DFT results

crystal	case	theory	remark	result
V_O near the a-HfO₂/a-In₃GaZn₂O₈ interface	1.2 Å into the amorphous HfO2 from interface 2, total charge +2, reaction: H in the O vacancy + H on a nearby anion → the vacancy + H2	r²SCAN + harmonic transition-state theory	one path at one site in one model; an end point may not be fully relaxed; may include a change elsewhere in the stack; only H's modes are counted; no tunnelling; not checked against measurements	kinetic isotope effect on the reverse rate, hydrogen over deuterium (at 125 °C) 1.9; kinetic isotope effect on the reverse rate, hydrogen over deuterium (at 400 °C) 1.8
Ru-segregated Cu(001)/TiN(001) coincidence interface	one solute atom per 0.83 nm², matched at 13:9 surface cells, rotated by 33.7°, TiN strained by 1.5% and 1.5%	r2SCAN meta-GGA	this method missed its lab check; an idealized interface, with no sites tried inside the TiN	Rice-Wang change in the work of separation per solute atom (negative if embrittling) (solute on the TiN fracture surface) 2.86 eV; change in the work of separation per area (solute on the TiN fracture surface) 0.55 J/m²
bare TiN(100) surface	reaction Hf(NMe2)4 → C8H23HfN4* + H* (by C-H scission, with the H going to the surface's N; Hf(NMe2)4 = tetrakis(dimethylamido)hafnium), 1.16 nm² cell, gas at 10 Pa	transition-state theory on rev-vdW-DF2//r²SCAN+rVV10	this method missed its lab check on sticking probabilities; crowded by its periodic images; with estimated vibrations	log10 of the rate constant of the reaction from the adsorbed state in s⁻¹ (250 °C) 1.0
a-Al₂O₃ with an OH site density of 7.2 sites/nm²	reaction O-H* + Mo(NMe2)4 → O-Mo(NMe2)3* + HNMe2 (Mo(NMe2)4 = tetrakis(dimethylamido)molybdenum) at a full inhibitor layer of bis(dimethylamino)dimethylsilane (bound by SiMe2(NMe2)2 + H* → SiC4H12N* + C2H7N; 1.8 per nm²), less one molecule per cell,, 1.11 nm² cell	rev-vdW-DF2//r²SCAN+rVV10	not checked against measurements; its electronic state is in doubt; one patch of a glass that a learned potential made; the slab has a lower form	reaction energy (from the separated reactants to the separated products) -0.23 eV
otherwise H-terminated 4H-SiC(0001) with bilayer steps	reaction SiH4(g) → SiH3* + H* (dissociative adsorption) at two neighbouring atoms of a step's edge (bare C and bare C), 2.62 nm² cell	rev-vdW-DF2//r²SCAN+rVV10	r2SCAN+rVV10 missed its lab check on barriers; a spin crossing wasn't calculated; its electronic state is in doubt	activation barrier (from the adsorbed state) 0.17 eV; transition-state energy (relative to the separated reactants) -0.06 eV; reverse barrier 3.80 eV; overall barrier (largest rise from any state to a later one) 0.17 eV
wurtzite AlN with Be on 6.25% of the cation sites and compensating vacancies on 2.08% of the N sites	stress-free, one quasi-random Al45Be3N47 cell, lowest unconstrained path found for polarization reversal in 48 formula units	r²SCAN+rVV10	-	volume per cation site (at the transition state) 20.96 Å³; c/a ratio (at the transition state) 1.609; calculated band gap (at the transition state) 2.0 eV
methylated a-SiO₂ (SiOCH model) with 2.8 Si-CH₃ and 1.4 OH per nm²	reaction RuCpEt(CO)2 → Ru(C5H5)Et(CO)* + CO (RuCpEt(CO)2 = dicarbonyl(cyclopentadienyl)(ethyl)ruthenium), 1.45 nm² cell, gas at 10 Pa	transition-state theory on optB88-vdW//r²SCAN+rVV10	r2SCAN+rVV10 missed its lab check on sticking probabilities; one patch of a glass that a learned potential made; the slab may have a lower form; with estimated vibrations	log10 of the net rate per site in s⁻¹, ignoring competing reactions (150 °C) -15.7; log10 of the net rate per site in s⁻¹, ignoring competing reactions (250 °C) -12.8; log10 of the net rate per site in s⁻¹, ignoring competing reactions (350 °C) -10.9; log10 of the net rate per site in s⁻¹, ignoring competing reactions (450 °C) -9.6
Cl-atom loss on electron ionization of gaseous NbFCl₄ (products: NbFCl₃⁺ + Cl + 2 e⁻)	-	ωB97M-V//ωB97X-D3(BJ)	not checked against measurements	thermochemical threshold energy at 0 K 10.94 eV